Simulation summary

With PBEsol on HSE06 geometries, we obtain for substitutional chromium (Cr_Si) in silicon-I (charge 0, spin 1, about Td symmetry, nucleus: Si with 4 Si at 2.35 to 2.36 Å, 3.87 Å from the atom with the most spin, mean of 12 alike) (remark: may be spin-contaminated; the isotropic part lacks core polarization) a Fermi-contact hyperfine coupling a for silicon-29 of -9.56 MHz and a ²⁹Si anisotropic hyperfine parameter b (with A∥ = a + 2b) of -0.10 MHz.